Simulation summary

crystal & symmetry & case & method & holes' deformation potential [eV] \\
\hline
tetragonal Cu2 Mg1 Si1 Te4 & I$\bar{4}$2m & - & strained cells' levels (r2SCAN, without spin-orbit coupling) & 1.3 \\
triclinic In2 O5 P1 & P$\bar{1}$ & - & strained cells' levels (r2SCAN, without spin-orbit coupling) & 3.0 \\
orthorhombic Cd2 Hg1 S3 & Cmc2$_1$ & temperature: 300, bands: hse06, carriers: holes, doping: 19 & strained cells' levels (r2SCAN, without spin-orbit coupling) & 2.1 \\
orthorhombic Li$_2$MgGeO$_4$ (lithium magnesium germanate) & Pmn2$_1$ & - & strained cells' levels (r2SCAN, without spin-orbit coupling) & 2.5 \\
monoclinic Ge1 Na2 Se3 & P2$_1$/c & - & strained cells' levels (r2SCAN, without spin-orbit coupling) & 0.5 \\
AgInSnS4 & Imma & - & strained cells' levels (r2SCAN, without spin-orbit coupling) & 1.8 \\
Mg2ZnSe2S & Cmc21 & - & strained cells' levels (r2SCAN, without spin-orbit coupling) & 2.4 \\
wurtzite-stannite Cu$_2$MgSiS$_4$ & - & - & strained cells' levels (r2SCAN, without spin-orbit coupling) & 0.7 \\
chalcopyrite silver gallium selenide & - & - & strained cells' levels (r2SCAN, without spin-orbit coupling) & 2.6 \\
tetragonal Hg1 Mg1 P4 Si2 & I$\bar{4}$ & - & strained cells' levels (r2SCAN, without spin-orbit coupling) & 1.4 \\
LiGe3SbTe5 & R3m & - & strained cells' levels (r2SCAN, without spin-orbit coupling) & 4.0 \\
niningerite (magnesium sulfide) & - & temperature: 300, bands: hse06, carriers: holes, doping: 19 & strained cells' levels (r2SCAN, without spin-orbit coupling) & 1.4 \\
monoclinic Cu1 O3 Ta1 & C2/m & - & strained cells' levels (r2SCAN, without spin-orbit coupling) & 0.6 \\
hexagonal Na6 P4 W1 & P6$_3$mc & - & strained cells' levels (r2SCAN, without spin-orbit coupling) & 1.8 \\
sulvanite-type copper vanadium telluride & P$\bar{4}$3m & - & strained cells' levels (r2SCAN, without spin-orbit coupling) & 1.1 \\
orthorhombic BiNbO$_4$ (bismuth niobate) & Pnna & - & strained cells' levels (r2SCAN, without spin-orbit coupling) & 0.8 \\